According to PBEsol + Landauer transport, Mn at the Σ3 (111)[1-10] symmetric tilt grain boundary in bcc Mo (substituting for Mo, 5.82 solute atoms per nm²) (remark: the same calculation in r2SCAN missed its lab check on pure metals' clean boundaries; the functionals differ widely on the added resistance; what a magnetic solute adds depends strongly on the functional; the functionals differ on the solute's moment; may not be converged; its magnetic state is unsure) has a change in specific resistance relative to the clean grain boundary of 0.34 fΩ m², a RA of 1.11 fΩ m², an average electron reflection coefficient of 58.2 % and a G/A (Landauer) of 0.5228 ×10¹⁵ S/m².
At the r²SCAN + Landauer transport level, W at the Σ5 [001] symmetric tilt grain boundary with (310) boundary plane in fcc Ir (substitutional at Ir site, 1.07 solute atoms/nm²) (remark: this method missed its lab check on pure metals' clean boundaries; may not be converged) shows a change in specific resistance relative to the clean grain boundary of 0.044 fΩ m², a RA of 0.833 fΩ m², an average electron reflection coefficient of 63.0 % and a G/A (Landauer) of 0.7564 ×10¹⁵ S/m².
According to PBEsol + Landauer transport, chlorine occupying aluminum sites at a Σ7 (321)/[-111] symmetrical tilt boundary in NiAl with the CsCl structure (solute coverage of 1.09 nm⁻²) (remark: the same calculation in r2SCAN missed its lab check on pure metals' clean boundaries; may not be converged) has a change in specific resistance relative to the clean grain boundary of 0.135 fΩ m², a RA of 0.845 fΩ m², an average electron reflection coefficient of 47.0 % and a G/A (Landauer) of 0.5560 ×10¹⁵ S/m².
At the LAK + Landauer transport level, P in fcc Cu (at the Σ3 (112)[1-10] STGB) (substitutional at Cu site, 1.6 solute atoms/nm²) (remark: the same calculation in r2SCAN missed its lab check on pure metals' clean boundaries; may not be converged) shows a change in specific resistance relative to the clean grain boundary of 0.176 fΩ m², a RA of 0.285 fΩ m², an average electron reflection coefficient of 24.3 % and a G/A (Landauer) of 0.8517 ×10¹⁵ S/m².